Simulation summary

PdNa2ClBr3 (space group #38) by vdW-DF3-opt1 (remark: doubtful) -> hole eff. mass (directional harmonic avg.) 1.978 m_e